First-principles data

Sc-Au compound Sc5Au2 [#72], 197Au Mössbauer spectrum by DFT-r2SCAN -> Au quadrupole splitting 1.75 mm/s, Au-site V_zz 15.5 ×10²¹ V/m², EFG asymmetry (Au) 0.62
YAu2Ga [P63/mmc], 197Au Mössbauer spectrum by DFT-r2SCAN -> Au quadrupole splitting -0.24 mm/s, Au-site V_zz -2.25 ×10²¹ V/m², EFG asymmetry (Au) 0.00
Ca-Mg-Au-Al compound CaMgAuAl [#36], 197Au Mössbauer spectrum by DFT-r2SCAN -> Au quadrupole splitting 2.42 mm/s, Au-site V_zz 22.7 ×10²¹ V/m², EFG asymmetry (Au) 0.17
Pd3Au2In3 [P63/mcm], 197Au Mössbauer spectrum by DFT-r2SCAN -> Au quadrupole splitting -1.52 mm/s, Au-site V_zz -14.4 ×10²¹ V/m², EFG asymmetry (Au) 0.00
FrAuNpTe3 (francium gold neptunium telluride) [#63], 197Au Mössbauer spectrum by r2SCAN+rVV10 -> Au quadrupole splitting -0.56 mm/s, Au-site V_zz -5.23 ×10²¹ V/m², EFG asymmetry (Au) 0.23
Al3Ir2NiTi2Sc [#38], 193Ir Mössbauer spectrum by DFT-r2SCAN -> Ir quadrupole splitting 3.59 mm/s, Ir-site V_zz 23.0 ×10²¹ V/m², EFG asymmetry (Ir) 0.26
La-Ni-Au compound La8NiAu2 [#12], 197Au Mössbauer spectrum by DFT-r2SCAN -> Au quadrupole splitting 2.19 mm/s, Au-site V_zz 20.3 ×10²¹ V/m², EFG asymmetry (Au) 0.36
Sr6IrC2N7 [#18], 193Ir Mössbauer spectrum by DFT-r2SCAN -> Ir quadrupole splitting -10.19 mm/s, Ir-site V_zz -65.9 ×10²¹ V/m², EFG asymmetry (Ir) 0.12
Ce6IrBr10 [P-1], 193Ir Mössbauer spectrum by DFT-r2SCAN -> Ir quadrupole splitting 10.36 mm/s, Ir-site V_zz 67.2 ×10²¹ V/m², EFG asymmetry (Ir) 0.05
Sr-Ir-Zn compound SrIr2Zn3 [#63], 193Ir Mössbauer spectrum by DFT-r2SCAN -> Ir quadrupole splitting -5.92 mm/s, Ir-site V_zz -37.8 ×10²¹ V/m², EFG asymmetry (Ir) 0.30
Ni-Ir compound NiIr [#166], 193Ir Mössbauer spectrum by DFT-r2SCAN -> Ir quadrupole splitting 0.77 mm/s, Ir-site V_zz 5.01 ×10²¹ V/m², EFG asymmetry (Ir) 0.00
Sr-Au-Zn-Ga compound SrAuZnGa2 [#119], 197Au Mössbauer spectrum by DFT-r2SCAN -> Au quadrupole splitting -0.14 mm/s, Au-site V_zz -1.29 ×10²¹ V/m², EFG asymmetry (Au) 0.00
AuV4SiC2 [#187], 197Au Mössbauer spectrum by DFT-r2SCAN -> Au quadrupole splitting -2.16 mm/s, Au-site V_zz -20.3 ×10²¹ V/m², EFG asymmetry (Au) 0.00
Sr-Ir-Ga compound Sr2IrGa6 [#164], 193Ir Mössbauer spectrum by DFT-r2SCAN -> Ir quadrupole splitting -1.18 mm/s, Ir-site V_zz -7.64 ×10²¹ V/m², EFG asymmetry (Ir) 0.00
Mg-Au-Ga compound Mg8Au2Ga3 [#65], 197Au Mössbauer spectrum by DFT-r2SCAN -> Au quadrupole splitting 0.71 mm/s, Au-site V_zz 6.55 ×10²¹ V/m², EFG asymmetry (Au) 0.34
Tl2IrF6 [P-3m1], 193Ir Mössbauer spectrum by DFT-r2SCAN -> Ir quadrupole splitting 6.72 mm/s, Ir-site V_zz 43.6 ×10²¹ V/m², EFG asymmetry (Ir) 0.00